Simulation summary

monoclinic manganese(II) metaphosphate (MnP₂O₆) in C2/c
functional: r2SCAN+U and HSE06
highest polar longitudinal frequency: 1336 cm-1

trigonal ZnGeSe₂ in P3m1
functional: r2SCAN and r2SCAN+rVV10
highest polar longitudinal frequency: 245 cm-1

Sr2Cu(BO3)2 in P21/c
functional: r2SCAN and HSE06
highest polar longitudinal frequency: 1395 cm-1

orthorhombic La₃AsS₆ in Cmc2₁
functional: r2SCAN and r2SCAN+rVV10
highest polar longitudinal frequency: 366 cm-1

orthorhombic YDS (Y₂Si₂O₇) in Pnma
functional: r²SCAN
highest polar longitudinal frequency: 1075 cm-1

skutterudite iridium triphosphide in Im-3
functional: r²SCAN
highest polar longitudinal frequency: 496 cm-1

monoclinic Na₂In₂SiS₆ in Cc
functional: r²SCAN
highest polar longitudinal frequency: 556 cm-1

orthorhombic CuAuS in Cmcm
functional: r²SCAN
highest polar longitudinal frequency: 395 cm-1

rhombohedral KPt₂S₃ in R-3m
functional: r²SCAN
highest polar longitudinal frequency: 334 cm-1

orthorhombic palladium(IV) fluoride (PdF₄) in Fdd2
functional: r²SCAN
highest polar longitudinal frequency: 687 cm-1

petalite (LiAlSi₄O₁₀)
functional: r²SCAN
highest polar longitudinal frequency: 1280 cm-1

trigonal SrRuTeO₆ in P312
functional: r2SCAN and HSE06
highest polar longitudinal frequency: 706 cm-1

ScSbO4 in Cmmm
functional: r²SCAN
highest polar longitudinal frequency: 837 cm-1

orthorhombic Ca₃MgO₄ in Cmmm
functional: r²SCAN
highest polar longitudinal frequency: 608 cm-1

AgHf2TeO8 in Cmmm
functional: r2SCAN and HSE06
highest polar longitudinal frequency: 810 cm-1

rhombohedral potassium hexahydroxostannate (K₂Sn(OH)₆) in R-3
functional: r²SCAN
highest polar longitudinal frequency: 3566 cm-1

monoclinic CuTaO₃ in C2/m
functional: r²SCAN
highest polar longitudinal frequency: 955 cm-1

tetragonal lithium tellurate (Li₂TeO₄) in P4₁22
functional: r²SCAN
highest polar longitudinal frequency: 820 cm-1

monoclinic (VO)₂F₄·3H₂O in C2/c
functional: r2SCAN+U+rVV10 and HSE06
highest polar longitudinal frequency: 3547 cm-1

orthorhombic gallium(II) oxide (GaO) in Immm
functional: r²SCAN
highest polar longitudinal frequency: 616 cm-1

orthorhombic La₂SnO₅ in Pbam
functional: r²SCAN
highest polar longitudinal frequency: 606 cm-1

orthorhombic CuInHfSeS₂ in Cmcm
functional: r²SCAN
highest polar longitudinal frequency: 304 cm-1

Li3SbO4 in P2/c
functional: r²SCAN
highest polar longitudinal frequency: 764 cm-1

cubic AuAlCr₄S₈ in F-43m
functional: r2SCAN and HSE06
highest polar longitudinal frequency: 428 cm-1